Simulation summary

Crystal, Case, Theory, off-centre shift of carbon relative to the lattice site [Å]
α-gallium(III) oxide, "gallium-site carbon (C_Ga), charge state +1, C relaxed off-center", r2SCAN, 0.85